{"compound": "free-standing (001) slab of polar orthorhombic (Pca21) Hf0.5Zr0.5O2 with 6 cation layers", "system": "polar axis c, Hf and Zr in alternate planes, 1×2 cell, with 2 × (OH⁻ added on the positive face and H⁺ added on the negative face), doped with 2 La for Hf and 1 O vacancy per 53 Å² cell, dopants in the outermost cation layer at the polarization's negative face", "method": "r2SCAN+rVV10", "remark": "this method missed its lab check; the doped film is only metastable with the dopants in the middle", "seg. energy w.r.t. mid-film (negative means favorable) [eV per La]": -1.200}
{"compound": "free-standing (001) slab of polar orthorhombic (Pca21) HfO2 with 6 cation layers", "system": "c as the polar axis, (1×2) cell, adsorbates: 2 OH⁻ (positive face) and 2 H⁺ (negative face), defects per 52 Å² cell: 2 La_Hf and 1 V_O, dopant site: outermost cation layer at the positive polar face", "method": "r2SCAN on r2SCAN+rVV10 geometries", "remark": "the same calculation in r2SCAN+rVV10 missed its lab check; the doped film is only metastable with the dopants in the middle", "seg. energy w.r.t. mid-film (negative means favorable) [eV per La]": -0.993}
{"compound": "substrate-free ZrO2 film 6 cation layers thick, cut parallel to the (-111) plane of the monoclinic P21/c crystal", "system": "no surface passivation, La incorporated on Zr sites of the second cation layer from the top, 2 per 44 Å² cell along with 1 oxygen vacancy", "method": "one-shot HSE06 on r2SCAN+rVV10 orbitals and geometries", "remark": "the same calculation in r2SCAN+rVV10 missed its lab check", "seg. energy w.r.t. mid-film (negative means favorable) [eV per La]": -0.275}